r²SCAN run on Bi4PdO6 (space group Fd-3m) finished: density = 8.90 g/cm3, cohesive energy = 3.77 eV/atom
PBEsol against the same mixture relaxed again run on Hf3TaMo4C8 (space group P63/mmc), compare: mixture finished: PBEsol decomposition energy ΔE_decomp (compound minus competing-phase mixture) = 25 meV/atom
r2SCAN+U run on NaCuO2 (space group Pnnm) finished: modulus of rigidity = 39 GPa, Young modulus = 99 GPa
PBEsol run on Lu2CuAl (space group P4/mmm) finished: incompressibility = 78 GPa
r2SCAN+rVV10 run on CdIn2GeP4(110) (space group I-4) (remark: may be polar) finished: surface energy σ = 0.89 J m⁻²
r2SCAN+D4 run on W3MoS8 (space group P-6m2) finished: modulus of rigidity = 40 GPa, Young modulus = 98 GPa
r²SCAN run on NiCu2Be2 (space group P4/mmm) finished: mean atomic volume = 9.6 Å³/atom
a learned potential, on a structure that the potential relaxed and DFT didn't run on SrTbIr2 (space group Pmmn) finished: equilibrium volume V0 from ML force field relaxation only (no DFT relaxation) = 25.11 Å³/atom, formation energy from a machine-learning potential on its own relaxed structure without DFT relaxation = -0.384 eV/atom, energy relative to competing phases from a machine-learning potential, on a geometry optimized with the potential but not with DFT = 227 meV/atom